Computed values

Al₃O₃N in non-crystalline form, one Ne atom
functional: r2SCAN on r2SCAN+rVV10 geometries
remark: not checked against measurements; a learned potential made the glass
incorporation energy at the lowest-energy site (relative to the isolated gas species, negative if bound, median of 5 supercells): 0.75 eV